Computed values

formula	functional	remark	result
dissociation of adsorbed CH3CH2CHCH2 into adsorbed CH3CHCHCH2 and H on Ru(10-15)	optB88-vdW//rev-vdW-DF2	the same calculation in rev-vdW-DF2 missed its lab check	activation barrier relative to the adsorbed reactant 0.19 eV; transition-state level on the energy profile, with the gas-phase reactant as zero -1.73 eV
dissociation of adsorbed CH3C(O)O into adsorbed CH3CO and O on Cu(111)	optB88-vdW//rev-vdW-DF2	the same calculation in rev-vdW-DF2 missed its lab check	activation barrier relative to the adsorbed reactant 1.82 eV
surface step SiIOC(CH3)(CHC(CH3)(O))* → SiOC(CH3)(CHC(CH3)(O))* + I* on the Co/Si-terminated CoSi(100) surface	RPBE//rev-vdW-DF2	close to its periodic image, so may depend on the cell's size	activation barrier relative to the adsorbed reactant 0.57 eV
loss of one H atom from adsorbed CH3N to the Al/Rh-terminated RhAl(110) surface, leaving CH2N* and H*	rev-vdW-DF2	this method missed its lab check	activation barrier relative to the adsorbed reactant 0.83 eV
the reaction CH2CHO* → CH2CO* + H* on Ir(111)	optB88-vdW//rev-vdW-DF2	the same calculation in rev-vdW-DF2 missed its lab check	activation barrier relative to the adsorbed reactant 0.24 eV
H-elimination step cyclo[C(CH2)CHCHCHCH]* → cyclo[C(CH)CHCHCHCH]* + H* on an Rh(111) slab	r2SCAN+rVV10//rev-vdW-DF2	the same calculation in rev-vdW-DF2 missed its lab check; the slab's lower magnetic state isn't used	activation barrier relative to the adsorbed reactant 0.96 eV; transition-state level on the energy profile, with the gas-phase reactant as zero -3.23 eV
the reaction AlH(CH3)I* → AlH(CH3)* + I* on Al-terminated Al3Ta(110)	RPBE//rev-vdW-DF2	-	activation barrier relative to the adsorbed reactant 0.36 eV; transition-state level on the energy profile, with the gas-phase reactant as zero -1.03 eV
reaction Mo(CH2CHCH2)Cp(CO)2* → Mo(cyclo[CCHCHCHCH])(CH2CHCH2)(CO)2* + H* on Mo(111)	rev-vdW-DF2	this method missed its lab check	activation barrier relative to the adsorbed reactant 0.60 eV; transition-state level on the energy profile, with the gas-phase reactant as zero -3.29 eV
CH3CHCHC_ads → CH2CHCHC_ads + H_ads on aluminum-terminated theta-phase CuAl2(001)	RPBE//rev-vdW-DF2	-	activation barrier relative to the adsorbed reactant 1.17 eV
reaction Ti(CH3)2(Cp)* → Ti(CH3)(Cp)* + CH3* on N/Ti-terminated TiN(100)	r2SCAN+rVV10//rev-vdW-DF2	the same calculation in rev-vdW-DF2 missed its lab check	activation barrier relative to the adsorbed reactant 1.17 eV
reaction Mo((CH3)3CN)2* → Mo(CH3C(CH2)(CH3)N)((CH3)3CN)* + H* on Si-terminated Mo3Si(110)	optB88-vdW//rev-vdW-DF2	the same calculation in rev-vdW-DF2 missed its lab check	activation barrier relative to the adsorbed reactant 1.11 eV
the reaction CH2NH2* → CH2* + NH2* on Ru/Si-terminated CsCl-type RuSi(110)	RPBE//rev-vdW-DF2	the barrier may be too low, as DFT didn't follow the whole path	activation barrier relative to the adsorbed reactant 1.19 eV